Computed values

Crystal  Space group  Functional  Remark  Alloy formation enthalpy from the Cmc21 parent compounds SiS and GeS [meV/atom]
monoclinic ordered Si0.5Ge0.5S  Cm, #8  SevenNet-l3i5 (machine-learned potential)  doubtful: it includes the strain energy of another functional's geometry  17.09